Calculated properties

At the ωB97M-V/SMD//B3LYP-D4 with no outer waters level, the binding of the CN⁻ anion to [Fe(H$_2$O)$_6$]²⁺ yielding [Fe(CN)(H$_2$O)$_5$]⁺ + H$_2$O in water (ligand, in any protonation state: cyanide) (remark: this method missed its lab check; the method's mean absolute error on like measurements is 8.1 log units) shows a log K for binding at 25 °C of 9.3 and a standard-state reaction Gibbs free energy (25 °C) of -53.0 kJ/mol.

According to r²SCAN+rVV10, Ge-doped polar orthorhombic Hf$_{0.5}$Zr$_{0.5}$O$_2$ (Pca2₁) with Ge on 6.25% of cation sites ((111) film at +1% biaxial strain, one quasi-random Hf15Zr15Ge2O64 cell, lowest unconstrained path found for polarization reversal in 32 formula units) (remark: not checked against measurements; the saddle is unconfirmed) has an activation barrier for ferroelectric switching of 14.8 meV per formula unit.

According to r²SCAN+rVV10, coherently strained Co on Rh(100) has a biaxial misfit strain relative to bcc (100) at equal atomic volume (tensile positive) of -3.0 %.

At the r²SCAN ΔSCF on r²SCAN+rVV10 geometries level, a C atom (in CH3In; bonded to 3 H and In) of reacted InMe3 (split into CH3In (on Si) and 2 × CH3 (on Si)) on bare Si(100), with buckled dimers (p(2×2)) (coverage 0.85 per nm²) (remark: its lab check passed, but had no case like this; other products may be lower) shows a C 1s binding energy (referenced to the vacuum level of the adsorbate-free surface, calibrated to one measured line) of 288.58 eV.

At the ωB97M-V//r²SCAN+rVV10 level, the ligand transfer O* + SiF4 → O-SiF3* + F*, which hands F to a top In atom (originally bonded to 5 O) on clean (111) surface of bixbyite In$_2$O$_3$ (1.78 nm² cell) (remark: not checked against measurements; the ligand ends on another atom) shows a reaction energy from the separated reactants to the product of -1.64 eV.

According to rev-vdW-DF2, AlH3(N(CH3)3) adsorbed on Al/Ni-terminated NiAl(110) precovered with 4.3 CO per nm² (0.94 nm² cell) has a shortest Al–Ni bond length between adsorbate and surface of 2.46 angstrom, a minimum Al-Al bond length between adsorbate and surface of 2.88 angstrom, a shortest H–Ni bond length between adsorbate and surface of 1.56 angstrom, an Al–N bond length in the adsorbate of 2.10 angstrom, a C–N bond length in the adsorbate of 1.49 angstrom and a maximum Al-H bond length within the adsorbate of 1.78 angstrom.

According to ωB97M-V//ωB97X-D3(BJ), the gas-phase dissociative electron attachment e⁻ + Se(iPr)2 → Se(iPr) + iPr⁻ (remark: not checked against measurements) has a thermochemical reaction threshold ΔE(0 K) of 2.80 eV.

According to HSE06, the Ge–H complex ($\mathrm{Ge_{Si}}$–$\mathrm{H_{i}}$) in β-silicon nitride in P6$_3$/m, No. 176 (in its lowest form at each charge) (remark: not checked against measurements) has a minimum eigenvalue of the elastic dipole tensor P(q = +1), electron chemical potential at the VBM (positive for a defect that expands the host) of 8.5 eV, an elastic dipole tensor, middle principal component, q = +1, E$_F$ at VBM, positive if the defect expands the lattice of 9.4 eV and a largest principal elastic dipole component, q = +1, Fermi level referenced to and set at the VBM (positive sign for lattice dilation) of 10.9 eV.

At the rev-vdW-DF2//r²SCAN+rVV10 level, the reaction [C5H7O2]* + Ru(cymene)(chd) → [C5H7O2]Ru(cymene)* + chd (Ru(cymene)(chd) = (1,3-cyclohexadiene)(p-cymene)ruthenium) at a full inhibitor layer of acetylacetone (enol) (bound by Hacac → C5H7O2* + ½ H2; 2.5 per nm²) on bare Ru(0001) (1.57 nm² cell) (remark: not checked against measurements; other bonds change too) shows a ΔE$_{rxn}$ (separated reactants → separated products) of 2.27 eV.

At the PBEsol + Boltzmann transport with a constant mean free path level, La$_3$Nb$_2$N$_6$ in I4/mmm, No. 139 (r2SCAN structure) (remark: the same calculation in r2SCAN missed its lab check; so anisotropic that a polycrystal's value can lie far from the mean) shows an apparent carrier density 1/(e·abs(⟨R$_H$⟩)) at 295 K of 0.360 ×10²² cm⁻³ and a μ$_H$(295 K) per nm of mean free path of 4.98 cm²/(V s).

According to DD-PBE0 on HSE06 geometries, a P atom occupying a Ga lattice site in zinc-blende gallium(III) arsenide in F$\bar{4}$3m, No. 216 (charge +1, spin 1/2, about C3v symmetry, nucleus: As with 1 P at 2.42 Å and 3 Ga at 2.50 Å, 3.96 Å from the atom with the most spin) has a ⁷⁵As NQCC of 147 MHz and a spin density integrated over the atom's Voronoi cell of 0.081 electrons.

According to r²SCAN+rVV10, the reaction MoCl5 → MoCl5* (between the inhibitors) at a full inhibitor layer of butanethiol (bound by BuSH → C4H9S* + ½ H2; 5.9 per nm²), less one molecule per cell, on clean Mo(110) (1.54 nm² cell) (remark: not checked against measurements; the adsorbed precursor is ionized, so this holds only at about one per cell; the inhibitors move aside, over an unknown barrier; the top may be a constrained point on the way into the layer) has an activation barrier from the adsorbed state of 0.58 eV.